With the study of doping limits (r2SCAN, against HSE06's band edges), we obtain for pyrochlore Pr<sub>2</sub>Zr<sub>2</sub>O<sub>7</sub> an n-type Fermi-level pinning position below the conduction band edge of 0.68 eV and a p-type pinning energy relative to the VBM of 1.31 eV.
With r2SCAN+U+rVV10, we obtain for TlCu(SO<sub>4</sub>)(OH) (#11) (remark: the magnetic order is undecided) a largest local moment of 0.74 μ_B, a μ<sub>0M</sub> of 0.10 T and an energy of the lowest non-ferromagnetic order relative to the ferromagnetic state of 0.0 meV per magnetic atom.